Computed values

trigonal Ta4Ga3C3 (0001) in P-3m1 by r2SCAN => electron work function 4.55 eV
orthorhombic LuNi (010) in Cmcm, NM calculation by r2SCAN => electron work function 2.95 eV
tetragonal LaZn2Al2 (103) in I4/mmm by r2SCAN => electron work function 3.96 eV
cubic Y3Pb (111) in Pm-3m by r2SCAN => electron work function 3.47 eV